Calculated properties

Task: estimate the r2SCAN+rVV10 result for the reaction PH3(g) + H* → PH2* + H2(g) (exchange with a surface group; the two bonds swap partners) at a surface Si atom on H-terminated Si(001)-(2×1) under +1.5% in-plane strain (lateral cell area of 2.44 nm²) (remark: not checked against measurements).
Answer: activation energy with respect to the adsorbed reactant 2.14 eV, energy of the transition state above the separated reactants 1.91 eV, reverse reaction barrier relative to the adsorbed product state 2.21 eV and overall activation energy, largest rise from any state to a later one, with desorption included 2.14 eV

Q: What does r2SCAN+rVV10 give for the reaction C2H5O* → C2H4 + O* + H* at a full inhibitor layer of ethanol (bound by EtOH + OH* → C2H5O* + H2O; 3.4 per nm²) on a-WO3 with 4.1 OH/nm² (W native oxide model) (slab cell with a surface area of 1.46 nm²) (remark: this method missed its lab check on layers' densities and losses; a lower path may exist; may be too low, as electrons probably enter the slab's coarsely sampled conduction band; one patch of a glass that a learned potential made)?
A: The ΔE‡ is 1.81 eV.

Task: estimate the rev-vdW-DF2//r2SCAN+rVV10 result for the etch step (*O)3Si(OH) + HF(g) + NH3(g) → (*O)3SiF + H2O(g) + NH3(g) (HF replacing OH, with NH3 as the proton's relay) on amorphous SiO2 with 4.1 OH per nm² (at a site where one Si atom starts bonded to O at 1.59, O at 1.61, O at 1.64, O at 1.65 Å, 1.45 nm² cell) (remark: r2SCAN+rVV10 missed its lab check on barriers; one patch of a glass that a learned potential made; one site of one small amorphous model; the saddle covers only part of the step; the surface is metastable, as it has a lower form).
Answer: reaction barrier with respect to the adsorbed reactant 1.16 eV, ΔETS (relative to the separated reactants) -0.65 eV, activation energy of the reverse reaction, measured from the adsorbed products 0.83 eV and overall energy barrier, desorption included (largest energy rise from any state to any later state) 1.51 eV

Q: What does r2SCAN+rVV10 give for the etch step HBr(g) → Br (on 1 Al) + H (on 1 O) (HBr splitting its H-Br bond, starting over Al and O) on non-crystalline Al2O3 bearing 7.2 fluorine atoms per nm² (1.11 nm² slab model) (remark: not checked against measurements; a lower path may exist; a surface atom is also pulled from its site; one patch of a glass that a learned potential made; the surface is metastable, as it has a lower form)?
A: The reaction barrier measured from the adsorbed initial state is 0.38 eV and the ΔETS vs. isolated reactants is -0.26 eV.

Q: What does RPBE//r2SCAN+rVV10 give for the ligand transfer F* + Zn(C2H5)2 → C2H5* + ZnF(C2H5), which hands C2H5 to a top Zn atom (originally bonded to 4 F and 1 O) on (10-10) surface of fluorinated wurtzite-type ZnO, 11.9 F atoms/nm² (A = 1.34 nm² per surface cell) (remark: r2SCAN+rVV10 missed its lab check on barriers; its electronic state is in doubt; other bonds change too; the saddle may be that of another motion; the surface is metastable, as it has a lower form; this method's largest rise lies between other states)?
A: The reaction barrier with respect to the adsorbed reactant is 0.22 eV and the overall energy barrier, desorption included (largest energy rise from any state to any later state) is 0.85 eV.

Task: estimate the ωB97M-V//r2SCAN+rVV10 with a CCSD(T) cluster correction result for the reaction Br* + H* → HBr(g) (recombinative desorption) at the two atoms of one dimer (Ge-Br and Ge-H) on otherwise H-covered Si(001)-2×1 (2.36 nm² cell) (remark: r2SCAN+rVV10 missed its lab check on barriers; the saddle may be that of another motion).
Answer: E_act 2.07 eV, reverse reaction barrier relative to the adsorbed product state 0.03 eV and overall activation energy, largest rise from any state to a later one, with desorption included 2.40 eV

Task: estimate the r2SCAN+rVV10 result for the reaction SiH2* → Si* + H2(g) (elimination from an adsorbed fragment; the group's H leaves with one of its own H atoms) bridging the two atoms of one dimer (Ge and Ge) on otherwise clean Ge(001)-2×1 (2.56 nm² cell) (remark: not checked against measurements; a higher saddle may lie on the way; the saddle covers only part of the step).
Answer: E_act 1.73 eV and reverse reaction barrier relative to the adsorbed product state 0.37 eV

Task: estimate the HSE06-D3(BJ)//r2SCAN+rVV10 result for the reaction [C4H9S]* + Ru(EtCp)2 → EtCp* + [C4H9S]Ru(EtCp) (Ru(EtCp)2 = bis(ethylcyclopentadienyl)ruthenium) at a full inhibitor layer of butanethiol (bound by BuSH + OH* → C4H9S* + H2O; 5.6 per nm²) on Cu2O(100) with bridging OH at an areal density of 5.6/nm², standing in for copper's native oxide (slab cell with a surface area of 1.43 nm²) (remark: not checked against measurements; a surface atom is drawn up, over an unknown barrier; an inhibitor lifts off the surface, over an unknown barrier; crowded by its periodic images; from a constrained structure, not a true saddle).
Answer: energy barrier with respect to the adsorbed state 6.87 eV

Task: estimate the ωB97M-V//r2SCAN+rVV10 result for the reaction O-H* + SiMe2(nBu)(NMe2) → O-SiMe2(nBu)* + HNMe2 (SiMe2(nBu)(NMe2) = butyl(dimethylamino)dimethylsilane) on amorphous HfO2 with 6.7 OH per 100 Å² of surface (slab cell with a surface area of 1.19 nm²) (remark: r2SCAN+rVV10 missed its lab check on barriers; crowded by its periodic images; one patch of a glass that a learned potential made).
Answer: energy barrier with respect to the adsorbed state 1.26 eV

Q: What does r2SCAN+rVV10 give for the reaction MoCl5 → MoCl4* + Cl* at a full inhibitor layer of pyrrole (bound by pyrrole → C4H4N* + ½ H2; 4.7 per nm²) on bare W(110) slab (slab cell with a surface area of 1.48 nm²) (remark: not checked against measurements; from a constrained structure, not a true saddle; the adsorbed precursor is ionized, so this holds only at about one per cell; the top may be a constrained point on the way into the layer)?
A: The energy barrier with respect to the adsorbed state is 1.50 eV.

Q: What does r2SCAN+rVV10 give for the reaction Al-O + H2O → Al-OH + H-O of one molecule with one Al-O bond in Al3O3N glass (one representative 1.79 Å bond, attacked Al coordinated by 2 O and 2 N, leaving O by 3 Al at 89° and 131° to that bond) (remark: barely checked against measurements; a learned potential made the glass; other bonds change too; probably about 0.2 eV too low, to judge by coupled cluster on molecules; the search is unsure in glasses with a metal; includes the molecule's move from another atom, where it may react more easily; the attacked bond doesn't fully break)?
A: The energy barrier relative to the most stable pre-reaction complex at the bond is 0.63 eV.

Q: What does rev-vdW-DF2//r2SCAN+rVV10 give for the ligand transfer F* + BCl3 → Cl* + BFCl2, which hands Cl to a top Si atom (originally bonded to 3 N and 1 F) on β-Si3N4(0001) with 6.0 F and 6.0 NH per nm² (1.50 nm² cell) (remark: r2SCAN+rVV10 missed its lab check on barriers)?
A: The reaction barrier with respect to the adsorbed reactant is 1.51 eV, the ΔETS (relative to the separated reactants) is 1.20 eV, the activation energy of the reverse reaction, measured from the adsorbed products is 1.38 eV and the overall energy barrier, desorption included (largest energy rise from any state to any later state) is 1.51 eV.

Q: What does RPBE//r2SCAN+rVV10 give for the reaction iPrOH → C3H7O* + H* (by C-H scission, with the H going to the surface's N; iPrOH = isopropanol) on clean TiN(100) surface (slab cell with a surface area of 1.16 nm²) (remark: r2SCAN+rVV10 missed its lab check on barriers; its electronic state is in doubt)?
A: The energy barrier with respect to the adsorbed state is 1.56 eV and the saddle-point energy relative to the isolated reactants is 1.49 eV.

Task: estimate the PBE0-D3(BJ) on r2SCAN+rVV10 geometries result for the reaction Ta-O + H2O → Ta-OH + H-O of one molecule with one Ta-O bond in Ta2O5 glass (for one representative 1.81 Å Ta–O bond, attacked Ta coordinated by 5 O, leaving O by 2 Ta, Ta–O–Ta angle 141°) (remark: barely checked against measurements; a learned potential made the glass; other bonds change too; probably about 0.2 eV too low, to judge by coupled cluster on molecules; the search is unsure in glasses with a metal; includes the molecule's move from another atom, where it may react more easily; the attacked bond doesn't fully break).
Answer: energy barrier relative to the most stable pre-reaction complex at the bond 1.28 eV

Q: What does rev-vdW-DF2//r2SCAN+rVV10 give for the reaction C4H9O2* + H2O → C4H10O2 + OH* at a full inhibitor layer of butanal (bound by butanal + H* → C4H9O*; 3.0 per nm²) on hydroxylated monoclinic ZrO2(-111) with 4.5 bridging OH nm⁻² (slab cell with a surface area of 1.33 nm²) (remark: r2SCAN+rVV10 missed its lab check on layers' densities and losses; a higher saddle may lie on the way)?
A: The energy barrier with respect to the adsorbed state is 1.24 eV and the saddle-point energy relative to the isolated reactants is 0.07 eV.

Q: What does HSE06-D3(BJ)//r2SCAN+rVV10 give for the reaction EtOH → OEt* + H* (by O-H scission; EtOH = ethanol) on amorphous MoO3 with 4.1 OH/nm² (model of the native oxide on Mo) (slab cell with a surface area of 1.46 nm²) (remark: r2SCAN+rVV10 missed its lab check on barriers; a lower path may exist; one patch of a glass that a learned potential made)?
A: The energy barrier with respect to the adsorbed state is 1.21 eV and the saddle-point energy relative to the isolated reactants is 0.14 eV.